LaHg2 (P6/mmm), (11-22) surface; r2SCAN; WF: 3.3 eV
Sn2Te2Se (R-3m), (0001) surface; r2SCAN+rVV10; WF: 4.9 eV
half-Heusler NiZnSb, (1 1 0) surface, non-spin-polarized; r2SCAN; WF: 4.7 eV
BiRe2O6 (C2/c), (501) surface; r2SCAN; WF: 4.8 eV